Au2Ag2AsP3O8 [Pm, No. 6] by HSE06+D3(BJ) (remark: doubtful: it includes the strain energy of another functional's geometry) -> AgAuP2O4–AgAuAs2O4 mixing energy (Pm endmembers as reference) 16.70 meV/atom